Calculated properties

[DFT-HSE06] SrGaAlTe4 (P4/nbm), (100) surface, ending in 2 Te over SrGaAl, from the bulk band edges: ionization potential (IP) = 5.86 eV
[DFT-r2SCAN] K-phase YSiO2N (C2/c), (010) surface, ending in 4 O over Y, half a plane of Y and 2 Si, from the bulk band edges: ionization potential (IP) = 5.39 eV
[r²SCAN+U] SrV3O8 (C2/m), (001) surface, ending in half a plane of Sr over O, from the bulk band edges: ionization potential (IP) = 4.53 eV
[DFT-r2SCAN] triclinic Zr3Lu4O12 (P1, No. 1), (1-32) surface plane, outermost layer O, subsurface Lu4Zr3O11, from the bulk band edges: ionization potential (IP) = 5.85 eV
[DFT-HSE06] rhombohedral RhBa4O6 (R-3c, No. 167), (10-11) surface plane, outermost layer a half-occupied layer of Ba, subsurface 2 O, from the bulk band edges (remark: The ionisation energy lies outside the usual range, so it may be wrong): ionization potential (IP) = 4.79 eV
[DFT-r2SCAN] wurtzite-derived Zn2PN3, (010) surface plane, outermost layer N, subsurface Zn2P, from the bulk band edges: ionization potential (IP) = 5.68 eV
[DFT-r2SCAN] half-Heusler BiNiY, (100) surface plane, outermost layer YBi, subsurface Ni, from the bulk band edges: ionization potential (IP) = 3.33 eV
[DFT-HSE06] phenakite-type BeLi2F4, (21-31) surface plane, outermost layer Li, subsurface Li and 3 F, from the bulk band edges: ionization potential (IP) = 10.32 eV
[DFT-HSE06] cubic AlRhFeTi (F-43m, No. 216), (100) surface plane, outermost layer FeRh, subsurface TiAl, from the bulk band edges: ionization potential (IP) = 4.08 eV
[DFT-HSE06] monoclinic C14H8AgN5 (C2/c, No. 15), (11-1) surface plane, outermost layer 2 H, subsurface 2 C, from the bulk band edges: ionization potential (IP) = 5.67 eV
[DFT-HSE06] ilmenite-type SnMgO3, (0001) surface plane, outermost layer Mg, subsurface 3 O, from the bulk band edges: ionization potential (IP) = 6.95 eV
[DFT-HSE06] α-Mg2C3, (110) surface plane, outermost layer Mg, subsurface C, from the bulk band edges: ionization potential (IP) = 3.68 eV
[DFT-HSE06] monoclinic InCuTeS (Cc, No. 9), (010) surface plane, outermost layer InTe, subsurface S, from the bulk band edges: ionization potential (IP) = 5.37 eV
[DFT-r2SCAN] cubic Cu7YO12 (Im-3, No. 204), (100) surface plane, outermost layer 2 O, subsurface 2 O and 4 Cu, from the bulk band edges: ionization potential (IP) = 6.91 eV
[r²SCAN+rVV10] orthorhombic ordered Ga0.2Al0.8Sb (Imm2, No. 44), (010) surface plane, outermost layer AlSb, subsurface AlSb, AlSb and AlSb, from the bulk band edges: ionization potential (IP) = 4.96 eV
[DFT-r2SCAN] alpha-Sr3(PO4)2 (R-3m), (01-15) surface, ending in O over 2 O, from the bulk band edges: ionization potential (IP) = 7.05 eV